Task: estimate the DFT (r2SCAN) result for monoclinic In9Ni13 in No. 12.
Answer: states at the Fermi level 0.52 per eV per atom

Q: What does r²SCAN+rVV10 give for orthorhombic VAu2Cs2Te4 in No. 21?
A: The states at the Fermi level is 0.30 per eV per atom.